1. cubic CdHg3S4 (P-43m, no. 215), under biaxial strain of +1.5% in the (110) plane: MACE-MPA-0+D3(BJ) (machine-learned potential) atomic volume 26.2 Å³ per atom
2. triclinic SbI5 (P-1, no. 2), at p = 6 GPa: rev-vdW-DF2 atomic volume 32.3 Å³ per atom
3. tetragonal SrPtGe3 (I4mm, no. 107), under biaxial strain of -1.5% in the (001) plane: rev-vdW-DF2 atomic volume 21.2 Å³ per atom
4. chalcopyrite cadmium silicon diarsenide, at p = 1 GPa: r²SCAN atomic volume 23.6 Å³ per atom
5. MoAg7 (I4/mmm): GGA-PBEsol (remark: not the ground state; doubtful) atomic volume 16.8 Å³ per atom
6. hexagonal KBaSb (P-62m, no. 189): r²SCAN atomic volume 41.0 Å³ per atom
7. monoclinic Ga2F3 (C2/m, no. 12): GGA-PBEsol atomic volume 14.2 Å³ per atom
8. trigonal Hf2Pt2S3Se5 (P3m1, no. 156), under uniaxial strain of +1% in the [1-100] direction: HSE06+D3 atomic volume 22.7 Å³ per atom
9. monoclinic C2H6Zn (P21/c, no. 14), at p = 4 GPa: MACE-MPA-0+D3(BJ) (machine-learned potential) (remark: doubtful: it relaxed to a cell whose proportions differ from the given one's by over 8%) atomic volume 8.5 Å³ per atom
10. monoclinic PbSr4O5 (C2/m, no. 12): PET-MAD-S 1.6 (machine-learned potential) atomic volume 17.3 Å³ per atom
11. rhombohedral Ta4Mo (R-3m, no. 166): WC atomic volume 17.2 Å³ per atom
12. tetragonal Nb2TaAl (P4/mmm, no. 123): r²SCAN atomic volume 17.4 Å³ per atom